Formula, Space group, Method, Result
CoAl5, P-3m1, PET-OMat-S (machine-learned potential), elastic stiffness coefficient c44 28.57 GPa; VRH Poisson's ratio 0.341; polycrystalline longitudinal elastic wave velocity vl 6.215 km s⁻¹; transverse elastic wave velocity in the polycrystal 3.055 km s⁻¹; Debye temperature from elastic constants 413.9 K
Cd2MgO5Sn2, #8, HSE06, calculated electronic band gap 1.52 eV